Simulation summary

r2SCAN+rVV10 run on AgSb2 (P-3m1, no. 164) finished: resistivity–mean free path product along the worst axis = 12.8 ×10⁻¹⁶ Ω m²
r2SCAN run on Zr2Be17 (R-3m, no. 166) finished: resistivity–mean free path product along the worst axis = 18.9 ×10⁻¹⁶ Ω m²
r2SCAN+U+rVV10 run on LiTl3Mn2Br9 (P-3m1, no. 164) finished: resistivity–mean free path product along the worst axis = 288 ×10⁻¹⁶ Ω m², current spin polarization = 100 %
r2SCAN run on TiMo3As4 (Pm, no. 6) finished: resistivity–mean free path product along the worst axis = 27.6 ×10⁻¹⁶ Ω m²
r2SCAN run on Mg6Rh2Ag (P-3m1, no. 164) finished: resistivity–mean free path product along the worst axis = 12.1 ×10⁻¹⁶ Ω m²
r2SCAN run on Sc3Pd4Al4 (Immm, no. 71) finished: resistivity–mean free path product along the worst axis = 20.6 ×10⁻¹⁶ Ω m²
r2SCAN run on Sc6Pd2Si (P-62m) finished: resistivity–mean free path product along the worst axis = 64.2 ×10⁻¹⁶ Ω m²
r2SCAN run on FeCoGa2 (P4/mmm, no. 123) finished: resistivity–mean free path product along the worst axis = 26.3 ×10⁻¹⁶ Ω m²